Calculated properties

compound, case, theory, remark, result
α-In₂Se₃-like monolayer In₂O₃, "in a form that is polar, but stacked as AbBaC, on the polar form's lattice", r²SCAN+rVV10, not checked against measurements; the polar form has no barrier to reversal, energy measured from that of the polar configuration -3.27 meV per 5-atom cell
In₂SSe₂ quintuple layer of α-In₂Se₃ type (Se-In-Se-In-S from the top), "the polar form is the one with its fourfold metal below, in a form that is polar, but stacked as AbBaC, on the polar form's lattice", DFT (PBEsol), not checked against measurements, energy measured from that of the polar configuration 5.02 meV per 5-atom cell
"AlGaS₂Se monolayer of the α-In₂Se₃ structure type, stacked S-Al-Se-Ga-S upward from the bottom", "the polar form is the one with its fourfold metal below, in the reversed form with its fourfold metal above, on the polar form's lattice", DFT (PBEsol), not checked against measurements, energy measured from that of the polar configuration -399.70 meV per 5-atom cell; ΔV (vacuum above minus vacuum below) 1.702 V
α-In₂Se₃-like monolayer Ga₂Te₃, "lowest form kept from a search in a 2×2 cell, on the polar form's lattice, space group P1", r²SCAN+rVV10, "not checked against measurements; the gap closes away from the polar form, so it's sensitive to the k-mesh; the polar form is unstable; only roughly relaxed, and may have returned to the polar or another known form", energy measured from that of the polar configuration -184.00 meV per 5-atom cell
an α-In2Se3-type monolayer of In2S2Se (S-In-Se-In-S from the bottom), "in a form with sixfold metals and the middle anion centred (AbCaB), on the polar form's lattice", HSE06 on r²SCAN+rVV10 geometries, not checked against measurements, energy measured from that of the polar configuration 60.21 meV per 5-atom cell
an α-In2Se3-type monolayer of Ga2Se3, "at +2% biaxial strain, in a form with both metals fourfold, on the polar form's lattice", DFT (PBEsol), not checked against measurements, energy measured from that of the polar configuration 52.40 meV per 5-atom cell
"GaInSe₂Te monolayer of the α-In₂Se₃ structure type, stacked Se-Ga-Te-In-Se upward from the bottom", "the polar form is the one with its fourfold metal below, in a form that is polar, but stacked as AbBaC, on its own relaxed lattice", DFT (LDA), "not checked against measurements; rough, as the gap is nearly or fully closed; the gap closes away from the polar form, so it's sensitive to the k-mesh", energy measured from that of the polar configuration 0.75 meV per 5-atom cell
"AlInS₂Se monolayer of the α-In₂Se₃ structure type, stacked S-Al-Se-In-S upward from the bottom", "the polar form is the one with its fourfold metal below, in a form with sixfold metals and the middle anion centred (AbCaB), on the polar form's lattice", r²SCAN+rVV10, not checked against measurements, energy measured from that of the polar configuration 161.46 meV per 5-atom cell